DFT results

thermal (plasma-free) ALD of Ir on Ir(211), Ir(acac)(CO)2 + NH3 chemistry, doses: 10 Pa for 2 s then 100 Pa for 10 s, with 5 s purges, acac: acetylacetonate
functional: a mean-field microkinetic model on optB88-vdW//rev-vdW-DF2 (worse than guessing on published processes)
remark: this model missed its lab check; every site acts as a step edge in the model; the precursor already loosens a ligand as it lands; the model has no sink for the precursor's carbon, so any that stays limits growth; self-limited growth, with solid C favoured
net Ir atom uptake per ALD cycle at 200 °C: 0.69 atoms/nm²